A Liᵢ-Ge_Si pair in low quartz (SiO₂) (charge 0, spin 1/2, about C1 symmetry, nucleus: O with 1 Si at 1.61 Å, 1 Li at 1.83 Å and 1 Ge at 2.01 Å, 2.01 Å from the atom with the most spin) was studied in DD-PBE0 on HSE06 geometries (remark: this charge is never the stable one), where its ¹⁷O hyperfine coupling (Axx + Ayy + Azz)/3 equals -165 MHz, its axial component of the ¹⁷O hyperfine tensor, (A∥ − A_iso)/2 equals -32.1 MHz, its oxygen-17 quadrupole coupling constant (QCC) equals -3.56 MHz and its spin-up minus spin-down electron count in the atom's Voronoi cell equals 0.194 electrons.
vanadium at the Σ5 (310)[001] symmetric tilt grain boundary in fcc copper (one impurity atom per 0.81 nm²) was studied in GGA-PBEsol (remark: only its sign in r2SCAN was checked against measurements), where its change in ideal work of separation per segregant atom, Rice-Wang thermodynamic model, segregant at its most favourable site on either fracture surface (negative if embrittling) equals 0.31 eV.